ordered W0.75Mo0.25SeS (No. 156) by r2SCAN and r2SCAN+rVV10 (remark: signs depend on the cell's orientation) -> r33 -0.13 pm/V, r22 0.09 pm/V, r51 -0.02 pm/V, r13 -0.01 pm/V
Ti2Mg3O7 (No. 36) by r2SCAN -> specific heat cv at 298 K 0.793 kJ/(kg K)